First-principles data

When CH2CH(CH)O* → CHCH(CH)O* + H* on Ir(211) is calculated with rev-vdW-DF2 (remark: this method missed its lab check), the intrinsic activation energy of the surface step, from the adsorbed reactant is 0.47 eV. We ran RPBE//rev-vdW-DF2 on CHOH* → COH* + H* on Mo(110) and found that its intrinsic activation energy of the surface step, from the adsorbed reactant is 0.05 eV. We ran RPBE//rev-vdW-DF2 on CH2OH* → CH2* + OH* on Al-terminated γ-TiAl(110) and found that its intrinsic activation energy of the surface step, from the adsorbed reactant is 0.64 eV. We ran optB88-vdW//rev-vdW-DF2 on the reaction Ru(C6H6)(chd)* → Ru(cyclo[CH2CHCHCHCHCH])(C6H6)* + H* on Ru/Si-terminated CsCl-type RuSi(110) (chd: 1,3-cyclohexadiene) (remark: the same calculation in rev-vdW-DF2 missed its lab check) and found that its intrinsic activation energy of the surface step, from the adsorbed reactant is 0.59 eV and its transition-state energy relative to the gas-phase reactant is -0.33 eV. We ran rev-vdW-DF2 on the surface reaction cyclo[C(CF3)CHC(CF3)OSiHO](ads) → cyclo[C(CF3)CHC(CF3)OSiO](ads) + H(ads) on Rh(111) (remark: this method missed its lab check) and found that its intrinsic activation energy of the surface step, from the adsorbed reactant is 0.38 eV. We ran rev-vdW-DF2 on the reaction ZrCl2* → ZrCl* + Cl* on Si-terminated ZrSi2(021) (axes c < a < b) (remark: this method missed its lab check; the barrier may be too low, as DFT didn't follow the whole path) and found that its intrinsic activation energy of the surface step, from the adsorbed reactant is 0.86 eV. We ran r²SCAN+rVV10//rev-vdW-DF2 on ScBr* -> Sc* + Br* on Al3Sc(111) terminated by both Al and Sc (remark: the same calculation in rev-vdW-DF2 missed its lab check) and found that its intrinsic activation energy of the surface step, from the adsorbed reactant is 1.15 eV. When Al(N(CH3)2)F* decomposition to AlF* and N(CH3)2* on the Al termination of RuAl(100) is calculated with RPBE//rev-vdW-DF2, the intrinsic activation energy of the surface step, from the adsorbed reactant is 1.00 eV. When the reaction acac* → CH3C(O)CHC(CH2)O* + H* on Al-terminated θ-CuAl2(001) (acac: acetylacetonate) is calculated with rev-vdW-DF2 (remark: this method missed its lab check; the surface itself rearranges), the intrinsic activation energy of the surface step, from the adsorbed reactant is 1.12 eV. We ran r²SCAN+rVV10//rev-vdW-DF2 on Ni(CH2CHCH2)2(a) → Ni(CH2CHCH2)(CH2CHCH)(a) + H(a) on NiAl(110)-Al/Ni (remark: the same calculation in rev-vdW-DF2 missed its lab check) and found that its intrinsic activation energy of the surface step, from the adsorbed reactant is 0.57 eV and its transition-state energy relative to the gas-phase reactant is -0.53 eV. When NH2NH* → NH2N* + H* on W(110) is calculated with RPBE//rev-vdW-DF2, the intrinsic activation energy of the surface step, from the adsorbed reactant is 1.12 eV. When NH2N* → NHN* + H* on Ru(10-11) is calculated with optB88-vdW//rev-vdW-DF2 (remark: the same calculation in rev-vdW-DF2 missed its lab check), the intrinsic activation energy of the surface step, from the adsorbed reactant is 0.79 eV. We ran rev-vdW-DF2 on C2H6* → C2H5* + H* on Ni(111) (remark: this method missed its lab check) and found that its intrinsic activation energy of the surface step, from the adsorbed reactant is 0.72 eV and its transition-state energy relative to the gas-phase reactant is 0.48 eV. When the reaction SiH2Cl* → SiHCl* + H* on Co/Si-terminated CoSi(100) is calculated with r²SCAN+rVV10//rev-vdW-DF2 (remark: the same calculation in rev-vdW-DF2 missed its lab check; the slab's lower magnetic state isn't used; the top lies below the separated reactants or products), the intrinsic activation energy of the surface step, from the adsorbed reactant is 0.20 eV. When CH2CO* → CH2C* + O* on Pt(111) is calculated with optB88-vdW//rev-vdW-DF2 (remark: the same calculation in rev-vdW-DF2 missed its lab check), the intrinsic activation energy of the surface step, from the adsorbed reactant is 2.29 eV and the transition-state energy relative to the gas-phase reactant is 0.47 eV. When Ti(NH2)(HF)F* dissociation into Ti(NH2)F* and HF* on the N/Ti-terminated TiN(100) surface is calculated with rev-vdW-DF2 (remark: this method missed its lab check; freeing the products takes more than this barrier; a reactant or product has no intact minimum), the intrinsic activation energy of the surface step, from the adsorbed reactant is 0.18 eV. We ran RPBE//rev-vdW-DF2 on CH3NHCH2* → CH3NHCH* + H* on Cu(111) and found that its intrinsic activation energy of the surface step, from the adsorbed reactant is 0.89 eV. When CH3CH(CH3)NCHCH3(a) → CH3CH(CH3)NCCH3(a) + H(a) on NiSi(111)-Ni/Si is calculated with rev-vdW-DF2 (remark: this method missed its lab check), the intrinsic activation energy of the surface step, from the adsorbed reactant is 0.59 eV and the transition-state energy relative to the gas-phase reactant is -1.60 eV. When the reaction O2* → 2 O* on Mo/Si-terminated tetragonal MoSi2(110) is calculated with rev-vdW-DF2 (remark: this method missed its lab check; it probably has a faster way to split; the saddle is mainly another motion than the bond's breaking), the intrinsic activation energy of the surface step, from the adsorbed reactant is 0.12 eV and the transition-state energy relative to the gas-phase reactant is -2.68 eV. When SiF3CH3(a) → CH3(a) + SiF3(a) at the Si-terminated NbSi2(10-12) surface is calculated with r²SCAN+rVV10//rev-vdW-DF2 (remark: the same calculation in rev-vdW-DF2 missed its lab check; the surface itself rearranges; a much lower path may exist; DFT didn't follow the whole path), the intrinsic activation energy of the surface step, from the adsorbed reactant is 1.10 eV and the transition-state energy relative to the gas-phase reactant is 0.77 eV. We ran optB88-vdW//rev-vdW-DF2 on the reaction RhF5(a) → RhF4(a) + F(a) on RhSi(011) in the MnP structure with Si termination (axes b < a < c) (remark: the same calculation in rev-vdW-DF2 missed its lab check; the saddle is mainly another motion than the bond's breaking; further bonds break past the saddle) and found that its intrinsic activation energy of the surface step, from the adsorbed reactant is 0.06 eV. We ran r²SCAN+rVV10//rev-vdW-DF2 on CH3CH2C* → CH3CHC* + H* on Si-terminated TiSi(210) (b < c < a) (remark: the same calculation in rev-vdW-DF2 missed its lab check) and found that its intrinsic activation energy of the surface step, from the adsorbed reactant is 0.63 eV. When the reaction SiI* → I* + Si* on Si-terminated TaSi2(10-12) is calculated with r²SCAN+rVV10//rev-vdW-DF2 (remark: the same calculation in rev-vdW-DF2 missed its lab check; the saddle is mainly another motion than the bond's breaking), the intrinsic activation energy of the surface step, from the adsorbed reactant is 0.55 eV. We ran r²SCAN+rVV10//rev-vdW-DF2 on Ta(CH3O)3(NH)* → Ta(CH3O)3* + NH* on TaN(10-11) (ε phase, N-term.) (remark: the same calculation in rev-vdW-DF2 missed its lab check; the saddle has no imaginary mode on a rigid slab) and found that its intrinsic activation energy of the surface step, from the adsorbed reactant is 0.58 eV. When the reaction AlFI* → AlF* + I* on Al/Co-terminated CoAl(110) is calculated with r²SCAN+rVV10//rev-vdW-DF2 (remark: the same calculation in rev-vdW-DF2 missed its lab check; a bond is so stretched that an adsorbate may be little more than its pieces; the slab's lower magnetic state isn't used), the intrinsic activation energy of the surface step, from the adsorbed reactant is 0.24 eV. When CH3CHCH(ad) → CH3CCH(ad) + H(ad) on β-Mo2N(001) (Mo/N-terminated) is calculated with r²SCAN+rVV10//rev-vdW-DF2 (remark: the same calculation in rev-vdW-DF2 missed its lab check), the intrinsic activation energy of the surface step, from the adsorbed reactant is 0.35 eV. We ran rev-vdW-DF2 on dissociation of adsorbed HCN into CH* and N* on Si-terminated Mo3Si(110) (remark: this method missed its lab check) and found that its intrinsic activation energy of the surface step, from the adsorbed reactant is 0.89 eV and its transition-state energy relative to the gas-phase reactant is -0.66 eV. When dissociation of adsorbed Al(CH3)F2 into Al(CH3)F* and F* on Al-terminated Al3Ta(110) is calculated with optB88-vdW//rev-vdW-DF2 (remark: the same calculation in rev-vdW-DF2 missed its lab check; the top lies below the separated reactants or products), the intrinsic activation energy of the surface step, from the adsorbed reactant is 0.67 eV and the transition-state energy relative to the gas-phase reactant is -1.44 eV. When CH2C(CH2)NCH(a) → CH2C(CH2)N(a) + CH(a) at the Si-terminated CoSi2(111) surface is calculated with r²SCAN+rVV10//rev-vdW-DF2 (remark: the same calculation in rev-vdW-DF2 missed its lab check), the intrinsic activation energy of the surface step, from the adsorbed reactant is 0.89 eV. We ran RPBE//rev-vdW-DF2 on the reaction TiBr4* → TiBr3* + Br* on Si-terminated C54-TiSi2(111) precovered with 8.8 Br per nm² (supercell area of 1.36 nm²) (remark: the surface itself rearranges; it may split as it lands; the layer has a lower arrangement that the search missed; the barrier may be too high, as the path starts above the reactants' lowest state; the layer rearranges into a higher form than its reference, and a lower one may exist; the search may have missed a lower arrangement of the layer; may include a further rebuilding of the surface; the layer is metastable; DFT didn't follow the whole path; the reactant is unbound in this method, so this means little) and found that its intrinsic activation energy of the surface step, from the adsorbed reactant is 3.85 eV. We ran rev-vdW-DF2 on the decomposition of adsorbed SiH3OCH(CH2N(CH3)2)(CH3) to adsorbed dmap and SiH3 on Ni-terminated δ-phase Ni2Si(100) (lattice parameters b < a < c) (dmap: 1-dimethylamino-2-propoxide) (remark: this method missed its lab check; it probably has a faster way to split) and found that its intrinsic activation energy of the surface step, from the adsorbed reactant is 1.50 eV and its transition-state energy relative to the gas-phase reactant is -1.59 eV. When the conversion of the SiH3OC(CH3)(CHC(CH3)(O)) adsorbate to acetylacetonate and SiH3 adspecies at the Si-terminated (011) face of PtSi (Miller indices for a unit cell with b < a < c) (acac: acetylacetonate) is calculated with optB88-vdW//rev-vdW-DF2 (remark: the same calculation in rev-vdW-DF2 missed its lab check; a lower, chelated state may have been missed; the saddle is mainly another motion than the bond's breaking), the intrinsic activation energy of the surface step, from the adsorbed reactant is 1.14 eV.